Calculated properties

At the r²SCAN+rVV10 level, CsTlCl3 [Fm-3m] shows a relative Tl(s) contribution to the VB-edge states of 38 %.